DFT results

Calculations on a vanadium dopant on a Pb site in plattnerite (lead dioxide) (1 out of 8) with GGA-PBEsol yield a substitution energy E_sub of -4.53 eV.
Calculations on a Pd dopant on a Cu site (Pd_Cu) (next to 6 Hf and 3 Zn) in HfCuZn (#157) (1 out of 9) with AM05 (remark: doubtful: it includes the strain energy of another functional's geometry) yield a substitution energy E_sub of -0.95 eV.
Calculations on a Pb dopant on a Mg site (Pb_Mg) in Mg₂Pd₃Sn₃ (#193) (1 out of 8) with rMS-RPBEl (remark: doubtful: it includes the strain energy of another functional's geometry) yield a substitution energy E_sub of 1.47 eV.
With HSE06, we obtain for an Ag dopant on a Ca site (Ag_Ca) in Ca₂Cu₃O₅ (#65) (1 out of 8) a substitution energy E_sub of 6.37 eV.
Calculations on a Co dopant on a Li site (Co_Li) in LiMgH₃ (#148) (1 out of 8) with SevenNet-l3i5 (machine-learned potential) yield a substitution energy E_sub of 0.78 eV.
Calculations on a Br dopant on a Te site (Br_Te) (next to 1 Ti and 2 Zr) in ordered Hf₀.₂₅Zr₀.₅Ti₀.₂₅Te₂ (#10) (1 out of 16) with optB88-vdW (remark: doubtful: it includes the strain energy of another functional's geometry) yield a substitution energy E_sub of -1.10 eV.
With LDA, we obtain for Br substituting for S (site 3 of 3) in Mg2Pb2S3Se (Pm) (1 in 12) a substitution energy E_sub of 0.68 eV.
With SCAN, we obtain for a Hf dopant on a Sc site (Hf_Sc) in ScTiMn₄ (#216) (1 out of 4) (remark: doubtful: it includes the strain energy of another functional's geometry) a substitution energy E_sub of -0.56 eV.
With GGA-PBEsol, we obtain for a Sr dopant on a Ba site (Sr_Ba) (11-fold site) in Ba₂PN₃ (#2) (1 out of 12) a substitution energy E_sub of -0.18 eV.
Calculations on a Si dopant on a Se site (Si_Se) (site 2 of 2) in niobium diselenide (#194) (1 out of 32) with r2SCAN+rVV10+SOC (remark: doubtful) yield a substitution energy E_sub of 2.63 eV.
With HSE06, we obtain for a P dopant on an O site (P_O) (next to 4 Lu) in Lu₂Ir₂O₇ (#227) (1 out of 28) (remark: doubtful: the cells may be in different spin or electronic states, so their differences needn't come from the stated change) a substitution energy E_sub of 8.70 eV.
With GGA-PBEsol, we obtain for a Bi dopant on a Zn site (Bi_Zn) in Ti₂ZnN MAX phase (1 out of 8) a substitution energy E_sub of -0.58 eV.
Calculations on a Pb dopant on a Ti site (Pb_Ti) in MgTi₂O₄ (#141) (1 out of 8) with optPBE-vdW (remark: doubtful: it includes the strain energy of another functional's geometry) yield a substitution energy E_sub of 5.33 eV.
Calculations on Mn substituting for Ni (4-fold site) in CuCo3Ni2S8 (R3m) (1 in 4) with r²SCAN (remark: doubtful) yield a substitution energy E_sub of -0.89 eV.
Calculations on a S dopant on a Cl site (S_Cl) (site 1 of 2) in Cs₄AuHCl₂ (#10) (1 out of 8) with MACE-MPA-0 (machine-learned potential) yield a substitution energy E_sub of 1.67 eV.
Calculations on a Li dopant on a Ga site (Li_Ga) in SC16 gallium arsenide (1 out of 32) with r²SCAN yield a substitution energy E_sub of 0.38 eV.